With HSE06, we obtain for a (100)-oriented surface of SnSi3 (space group Pmmn) (8.1 Å layer with hydrogen surface passivation) a theoretical smallest direct gap of 1.853 eV.